Calculated properties

MgSc2S4 (space group C2/m) | r2SCAN+rVV10 | net magnetic moment μ 0.00 μB/atom